{"formula": "GeSiC2", "sg": "P-6m2", "case": "at 3 GPa", "xc": "HSE06+D3(BJ)", "calculated direct band gap [eV]": 2.299}
{"formula": "Y2AsTe", "sg": "R-3m", "xc": "PET-MAD-S 1.6 (machine-learned potential)", "bulk modulus B [GPa]": 60}